r2SCAN+D3(BJ)-ATM predicts that Cl4Po3Te (Cm) has a mean electron mass of 0.26 electron masses.
r2SCAN+D3(BJ) gives CaSrMgMoO6 (F-43m) (remark: doubtful) a mean electron mass of 1.09 electron masses.
vdW-DF-C09 gives Br4Cu2LiRb (I222) a mean electron mass of 0.59 electron masses.
TASK gives GeHfO8Sn2 (Cmmm) a mean electron mass of 0.33 electron masses.
GGA-PBEsol predicts that BaFSbSr (P4/nmm) (remark: doubtful) has a mean electron mass of 1.46 electron masses.
GGA-PBEsol predicts that AsCa4ClSe2 (I4/mmm) (remark: doubtful) has a mean electron mass of 0.39 electron masses.
HSE gives Ba2BrLuO3 (P4/nmm) a mean electron mass of 0.60 electron masses.
GGA-PBEsol predicts that CdK2O4Ti (I-4) has a mean electron mass of 0.67 electron masses.
MS1 predicts that AlLaS6Sb2 (R3m) has a mean electron mass of 0.40 electron masses.
optPBE-vdW gives AuCa2O6Y (Fm-3m) (remark: doubtful) a mean electron mass of 0.48 electron masses.
LDA predicts that Cs2I2KNaO (Immm) has a mean electron mass of 0.33 electron masses.
HSEsol gives BaBiRb (P6_3/mmc) a mean electron mass of 0.12 electron masses.
r²SCAN gives BrClCsHgI (P2_1/m) a mean electron mass of 0.57 electron masses.
mBEEF predicts that Hf2S6Sn (C2/m) has a mean electron mass of 0.64 electron masses.
r²SCAN predicts that Sc2InGaO6 (P-3m1) has a mean electron mass of 0.31 electron masses.
GGA-PBEsol gives HgS4Se2Zn5 (P3m1) a mean electron mass of 0.11 electron masses.